DFT results

## Ce2BaO4 in Cmcm, (0 0 1)-oriented surface
r²SCAN results
electron work function: 2.37 eV

## Zr6ON2 in Pnnm
r²SCAN results
modulus of rigidity (G): 93 GPa
tensile modulus: 235 GPa